DFT results

tetragonal Li₂Cu (P4/mmm, no. 123)
functional: r2SCAN-L
electronic density of states near the Fermi level (within about 0.2 eV): 0.353 states/eV per atom

SrIrCuZn (R3m), -1.5% uniaxial strain along [1-100], other dimensions held
functional: mBEEF
electronic density of states near the Fermi level (within about 0.2 eV): 0.418 states/eV per atom
avg. Fermi velocity vF: 4.989 10⁵ m/s

cubic MgHfNiZn (F-43m, no. 216)
functional: DFT-r2SCAN
electronic density of states near the Fermi level (within about 0.2 eV): 0.514 states/eV per atom
avg. Fermi velocity vF: 4.131 10⁵ m/s
ħω_p (directional average): 4.055 eV
orientationally averaged ρλ figure of merit: 14.28 10⁻¹⁶ Ω m²

trigonal Ti₂SiMoC₄ (P3m1, no. 156)
functional: BLYP
electronic density of states near the Fermi level (within about 0.2 eV): 0.297 states/eV per atom

monoclinic HfTiTe₄ (P2/m, no. 10), at 1.5 GPa
functional: DFT-r2SCAN
electronic density of states near the Fermi level (within about 0.2 eV): 0.324 states/eV per atom

tetragonal AgInSn (I4mm, no. 107)
functional: r2SCAN+SOC
remark: doubtful
electronic density of states near the Fermi level (within about 0.2 eV): 0.465 states/eV per atom
avg. Fermi velocity vF: 10.20 10⁵ m/s

Heusler MnCo₂Ge, at 2.5 GPa
functional: optB88-vdW+SOC
electronic density of states near the Fermi level (within about 0.2 eV): 0.303 states/eV per atom
largest single-site spin moment (m_max): 2.984 μB
magnitude of the largest atomic orbital magnetic moment: 0.029 μB
measured: MnCo2Ge (L21, Fm-3m) at ambient pressure: ordered moment 3.6 μB (for Mn)

orthorhombic Zr₂RuSi₂ (Immm, no. 71), +1% [001] uniaxial strain, lateral dimensions fixed
functional: DFT-r2SCAN
electronic density of states near the Fermi level (within about 0.2 eV): 0.519 states/eV per atom
strain energy Es: 1.680 meV/atom
uniaxial stress (tension positive): 3.145 GPa

monoclinic MgAgInSi (Cm, no. 8)
functional: DFT (LDA)
electronic density of states near the Fermi level (within about 0.2 eV): 0.339 states/eV per atom
avg. Fermi velocity vF: 6.330 10⁵ m/s

cubic iron monosilicide (Pm-3m, no. 221), ε_biax = +2% in the (111) plane
functional: MS0
electronic density of states near the Fermi level (within about 0.2 eV): 0.081 states/eV per atom
strain energy Es: 8.763 meV/atom
mean in-plane stress (negative in compression): 6.975 GPa

tetragonal CaYNi₂ (P4/mmm, no. 123)
functional: DFT (LDA)
electronic density of states near the Fermi level (within about 0.2 eV): 0.572 states/eV per atom
avg. Fermi velocity vF: 4.705 10⁵ m/s

A15 Nb3Ge (Pm-3n), +3% uniaxial strain along [001]
functional: WC
electronic density of states near the Fermi level (within about 0.2 eV): 1.211 states/eV per atom
uniaxial stress (tension positive): 5.719 GPa